- gaseous TaMeCl2, name: dichloro(methyl)tantalum: G0W0@ωB97X-D3(BJ)//ωB97X-D3(BJ) (remark: not checked against measurements; a ground state's spin is unsure) negative of the energy of occupied level 1 relative to vacuum, counted from the highest, degenerate levels grouped 7.4 eV, negative of the energy of occupied level 2 relative to vacuum, counted from the highest, degenerate levels grouped 8.3 eV, negative of the energy of occupied level 3 relative to vacuum, counted from the highest, degenerate levels grouped 10.6 eV, negative of the energy of occupied level 4 relative to vacuum, counted from the highest, degenerate levels grouped 10.8 eV, negative of the energy of occupied level 5 relative to vacuum, counted from the highest, degenerate levels grouped 12.2 eV, negative of the energy of occupied level 6 relative to vacuum, counted from the highest, degenerate levels grouped 12.5 eV
- gaseous PMe2, name: dimethylphosphorus: G0W0@ωB97X-D3(BJ)//ωB97X-D3(BJ) (remark: not checked against measurements) negative of the energy of occupied level 1 relative to vacuum, counted from the highest, degenerate levels grouped 8.3 eV, negative of the energy of occupied level 2 relative to vacuum, counted from the highest, degenerate levels grouped 9.6 eV, negative of the energy of occupied level 3 relative to vacuum, counted from the highest, degenerate levels grouped 10.1 eV, negative of the energy of occupied level 4 relative to vacuum, counted from the highest, degenerate levels grouped 12.0 eV, negative of the energy of occupied level 5 relative to vacuum, counted from the highest, degenerate levels grouped 14.2 eV, negative of the energy of occupied level 6 relative to vacuum, counted from the highest, degenerate levels grouped 14.4 eV
- gaseous AlHF2, name: difluorohydridoaluminium: G0W0@ωB97X-D3(BJ)//ωB97X-D3(BJ) negative of the energy of occupied level 1 relative to vacuum, counted from the highest, degenerate levels grouped 13.4 eV
- gaseous CClBr3, name: tribromochloromethane: G0W0@ωB97X-D3(BJ)//ωB97X-D3(BJ) negative of the energy of occupied level 1 relative to vacuum, counted from the highest, degenerate levels grouped 10.5 eV, negative of the energy of occupied level 2 relative to vacuum, counted from the highest, degenerate levels grouped 10.8 eV, negative of the energy of occupied level 3 relative to vacuum, counted from the highest, degenerate levels grouped 11.6 eV, negative of the energy of occupied level 4 relative to vacuum, counted from the highest, degenerate levels grouped 12.6 eV, negative of the energy of occupied level 5 relative to vacuum, counted from the highest, degenerate levels grouped 15.6 eV, negative of the energy of occupied level 6 relative to vacuum, counted from the highest, degenerate levels grouped 16.0 eV
- gaseous SnCl2(NH2)2, name: diamidodichlorotin: G0W0@ωB97X-D3(BJ)//ωB97X-D3(BJ) negative of the energy of occupied level 1 relative to vacuum, counted from the highest, degenerate levels grouped 10.6 eV
- gaseous NbMe2, name: dimethylniobium: G0W0@ωB97X-D3(BJ)//ωB97X-D3(BJ) (remark: not checked against measurements) negative of the energy of occupied level 1 relative to vacuum, counted from the highest, degenerate levels grouped 7.0 eV, negative of the energy of occupied level 2 relative to vacuum, counted from the highest, degenerate levels grouped 7.2 eV, negative of the energy of occupied level 3 relative to vacuum, counted from the highest, degenerate levels grouped 7.3 eV, negative of the energy of occupied level 4 relative to vacuum, counted from the highest, degenerate levels grouped 9.3 eV, negative of the energy of occupied level 5 relative to vacuum, counted from the highest, degenerate levels grouped 9.5 eV, negative of the energy of occupied level 6 relative to vacuum, counted from the highest, degenerate levels grouped 10.0 eV
- gaseous LaCp2(SH), name: bis(cyclopentadienyl)(sulfanyl)lanthanum: G0W0@ωB97X-D3(BJ)//ωB97X-D3(BJ) (remark: not checked against measurements) negative of the energy of occupied level 1 relative to vacuum, counted from the highest, degenerate levels grouped 8.5 eV, negative of the energy of occupied level 2 relative to vacuum, counted from the highest, degenerate levels grouped 8.7 eV, negative of the energy of occupied level 3 relative to vacuum, counted from the highest, degenerate levels grouped 8.8 eV, negative of the energy of occupied level 4 relative to vacuum, counted from the highest, degenerate levels grouped 9.1 eV, negative of the energy of occupied level 5 relative to vacuum, counted from the highest, degenerate levels grouped 9.3 eV, negative of the energy of occupied level 6 relative to vacuum, counted from the highest, degenerate levels grouped 12.4 eV
- gaseous SiCl3(dmae), name: trichloro(2-dimethylaminoethoxy)silane: G0W0@ωB97X-D3(BJ)//ωB97X-D3(BJ) negative of the energy of occupied level 1 relative to vacuum, counted from the highest, degenerate levels grouped 9.0 eV, negative of the energy of occupied level 2 relative to vacuum, counted from the highest, degenerate levels grouped 11.3 eV, negative of the energy of occupied level 3 relative to vacuum, counted from the highest, degenerate levels grouped 11.4 eV, negative of the energy of occupied level 4 relative to vacuum, counted from the highest, degenerate levels grouped 11.7 eV, negative of the energy of occupied level 5 relative to vacuum, counted from the highest, degenerate levels grouped 12.0 eV, negative of the energy of occupied level 6 relative to vacuum, counted from the highest, degenerate levels grouped 12.1 eV
- gaseous ReI, name: rhenium monoiodide: G0W0@ωB97X-D3(BJ)//ωB97X-D3(BJ) (remark: not checked against measurements; a ground state's spin is unsure) negative of the energy of occupied level 1 relative to vacuum, counted from the highest, degenerate levels grouped 7.6 eV, negative of the energy of occupied level 2 relative to vacuum, counted from the highest, degenerate levels grouped 9.2 eV, negative of the energy of occupied level 3 relative to vacuum, counted from the highest, degenerate levels grouped 9.6 eV, negative of the energy of occupied level 4 relative to vacuum, counted from the highest, degenerate levels grouped 10.8 eV, negative of the energy of occupied level 5 relative to vacuum, counted from the highest, degenerate levels grouped 10.8 eV, negative of the energy of occupied level 6 relative to vacuum, counted from the highest, degenerate levels grouped 11.4 eV
- gaseous SnMe2F2, name: difluorodimethyltin: G0W0@ωB97X-D3(BJ)//ωB97X-D3(BJ) negative of the energy of occupied level 1 relative to vacuum, counted from the highest, degenerate levels grouped 11.3 eV
- gaseous TiCl(NH2)2, name: diamidochlorotitanium: G0W0@ωB97X-D3(BJ)//ωB97X-D3(BJ) (remark: not checked against measurements) negative of the energy of occupied level 1 relative to vacuum, counted from the highest, degenerate levels grouped 7.7 eV, negative of the energy of occupied level 2 relative to vacuum, counted from the highest, degenerate levels grouped 10.1 eV, negative of the energy of occupied level 3 relative to vacuum, counted from the highest, degenerate levels grouped 10.2 eV, negative of the energy of occupied level 4 relative to vacuum, counted from the highest, degenerate levels grouped 11.4 eV, negative of the energy of occupied level 5 relative to vacuum, counted from the highest, degenerate levels grouped 12.2 eV, negative of the energy of occupied level 6 relative to vacuum, counted from the highest, degenerate levels grouped 13.2 eV
- gaseous BiOCl, name: chlorooxobismuth: G0W0@ωB97X-D3(BJ)//ωB97X-D3(BJ) negative of the energy of occupied level 1 relative to vacuum, counted from the highest, degenerate levels grouped 10.2 eV